| Formula | Space group | System | Functional | Result | expt. |
|---|---|---|---|---|---|
| Pb1 S4 Sb2 | Pnma | - | r2SCAN | volume per atom 25 Å³ per atom | - |
| Ca3 K1 N12 | P6/mmm | - | PBEsol, from the Fermi surface | average Drude plasma frequency 2.22 eV | - |
| Ru1 Zr9 | P4/m | - | r2SCAN | volume per atom 22 Å³ per atom | - |
| Al3Si10P3 | Pmm2 | - | r2SCAN+rVV10 | net magnetization 0.0 μB/atom | - |
| Al1 N1 Si2 Zr5 | Cmcm | - | r2SCAN | volume per atom 17 Å³ per atom | - |
| Cd2TaNbO6 | P3 | wavelength: 589 | HSE06 with independent particles, at long wavelengths | static refractive index (HSE06, independent-particle approximation) 2.02; static birefringence Δn (HSE06, IPA) 0.066 | - |
| AuSb2 | Pa-3 | - | r2SCAN+rVV10 | compression modulus 86 GPa | - |
| As1 Au1 Ba2 | Cmcm | - | HSE06 | calculated band gap 0.0 eV | - |
| Y3MgC | Pm-3m | - | r2SCAN | shear modulus μ 51 GPa; Young's modulus of elasticity 122 GPa | - |
| Cl2 O1 Sb1 | Cm | (010) slab | r2SCAN+rVV10 | surface energy γ 0.1 J/m^2 | - |
| Ba2 O6 Sb1 Sn1 | P4/mmm | (101) slab | r2SCAN+rVV10 | vacuum work function 2.8 eV | - |
| AgBiS2 | Pnma | - | HSE06 | maximum directional lattice thermal conductivity κ<sub>lat</sub> at room temperature (BTE with HSE06 force constants) 1.72 W/mK | - |
| O2 Sr1 Zn1 | Cmcm | - | a symmetry test for piezoelectricity | max. harvester FoM e<sub>31</sub>,f²/ε 0.0 GPa; hydrostatic piezoelectric strain constant 0.0 pC/N; maximum shear piezoelectric coefficient 0.0 pC/N; highest piezoelectric coupling k² for thickness-shear vibration 0.0 % | - |
| ordered ZnTe<sub>0.75</sub>Se<sub>0.25</sub> | P-43m | - | HSE06 | calculated smallest direct gap 2.09 eV; bandgap calculated with spin–orbit coupling (SOC) 1.81 eV | - |
| Al1 Fe3 Ga1 | R-3m | - | r2SCAN | volume per atom 14 Å³ per atom | - |
| ordered Ga<sub>0.2</sub>Al<sub>0.8</sub>Sb | I-4 | - | DD-r2SCANH with spin-orbit coupling | calculated band gap 1.6 eV | Ga0.2Al0.8Sb (alloy, F-43m): band gap 1.49 eV (300 K, cast ingot, p-type 8.6e17 to 2.8e18 cm-3, optical) |